W2C (P-31m), Pt migration by the vacancy mechanism, on W's site, paired with a vacancy of W / DFT-r2SCAN / q_Bader(Pt) at the transition state -0.46 e / local magnetic moment on Pt in the transition state 0 μ_B / saddle-point relaxation volume 1.2 Å³ / d_min(Pt-C) at the TS 2.02 Å